According to r²SCAN, SnZrLaKO$_{6}$ in P-42$_{1}$m has a volume of 13.6 Å^3/atom.
At the r²SCAN level, MoTa$_{2}$Si$_{2}$C$_{5}$ in P3m1 shows a calculated energy band gap of 0.00 eV.
In experiments on FeSbO4 (rutile, P42/mnm), the density is 6 g/cm³ (powder). At the r²SCAN level, ferric antimonate (FeSbO$_{4}$) in I4$_{1}$md (spin polarization neglected) shows a lattice parameter a of 6.388 angstrom, a c lattice constant of 6.037 angstrom, a density of 6.513 g cm⁻³ and an average nearest-neighbour interatomic distance of 1.939 angstrom.
According to M06-HF, LaInTeSe in Pm (on the lattice of LaAlTeSe) (remark: doubtful: a control may not isolate what it is meant to, or may not be quite as described) has a calculated energy band gap of 4.55 eV.
According to SOGGA, intermetallic TiCu$_{2}$Al in P6$_{3}$/mmc has an E$_{form}$ of -0.26 eV/atom.
According to PET-OMat-S (machine-learned potential), the rubidium sodium arsenide RbNa$_{5}$As$_{2}$ in Immm has a K$_{0}$ of 14 GPa.
According to PBEsol, Ac$_{2}$SeH$_{4}$ in R-3m has an elastic modulus C$_{13}$ of 31.26 GPa, an elastic modulus C$_{33}$ of 119.5 GPa, an elastic modulus C$_{44}$ of 28.43 GPa, a VRH Poisson's ratio of 0.258, a longitudinal wave velocity of the polycrystalline aggregate of 3.942 km s⁻¹ and a speed of sound (shear waves, polycrystal) of 2.252 km s⁻¹.
According to r²SCAN, Cs2Hg2Te3 in C2/m (+1.5% shear strain between [100] and [010]) has a calculated energy band gap of 0.33 eV.